LaThN2Br (C2/m) | r2SCAN+rVV10 | lattice thermal conductivity in r2SCAN with dispersion forces at 300 K in the worst direction: 2.58 W/(m K) | share of the lattice thermal conductivity that is tunnelling between modes at 300 K by the Boltzmann equation in r2SCAN: 2 % | mean width of the phonons, as a share of their frequency, in r2SCAN with dispersion forces at 300 K: 1.0 % | ratio of the lattice thermal conductivity in r2SCAN with dispersion forces at 300 K in the best direction to that in the worst: 4.2 | free path beyond which half of the heat is carried at 300 K by the Boltzmann equation in r2SCAN: 42.3 nm | mean lattice thermal conductivity with one isotope of each element at 300 K by the Boltzmann equation in r2SCAN: 7.03 W/(m K)